{"compound": "Cu2Sb3", "space_group": "R-3c", "method": "DFT (r2SCAN)", "real part of the dielectric constant at a wavelength of 633 nm": -29, "imaginary part of the dielectric constant at a wavelength of 633 nm": 23}
{"compound": "orthorhombic Al5 Pt4 Sr2", "space_group": "Fmmm, no. 69", "method": "DFT (r2SCAN)", "real part of the dielectric constant at a wavelength of 633 nm": -4.4, "imaginary part of the dielectric constant at a wavelength of 633 nm": 16}
{"compound": "monoclinic Ba3 In2 Mg4", "space_group": "C2/m, no. 12", "method": "DFT (r2SCAN)", "real part of the dielectric constant at a wavelength of 633 nm": -4.6, "imaginary part of the dielectric constant at a wavelength of 633 nm": 11}
{"compound": "HfNi5", "space_group": "P6/mmm", "method": "DFT (r2SCAN)", "real part of the dielectric constant at a wavelength of 633 nm": -7.7, "imaginary part of the dielectric constant at a wavelength of 633 nm": 23}
{"compound": "Zr4ZnAl", "space_group": "I422", "method": "DFT (r2SCAN)", "real part of the dielectric constant at a wavelength of 633 nm": -1.1, "imaginary part of the dielectric constant at a wavelength of 633 nm": 26}
{"compound": "orthorhombic In3 La2 Mg1", "space_group": "Fmmm, no. 69", "method": "DFT (r2SCAN)", "real part of the dielectric constant at a wavelength of 633 nm": -4.4, "imaginary part of the dielectric constant at a wavelength of 633 nm": 21}
{"compound": "PdBi4", "space_group": "P4/nbm", "method": "r2SCAN+rVV10", "real part of the dielectric constant at a wavelength of 633 nm": -5.5, "imaginary part of the dielectric constant at a wavelength of 633 nm": 33}
{"compound": "monoclinic Ca1 Ir1 Mg3", "space_group": "P21/m, no. 11", "method": "DFT (r2SCAN)", "real part of the dielectric constant at a wavelength of 633 nm": -10, "imaginary part of the dielectric constant at a wavelength of 633 nm": 13}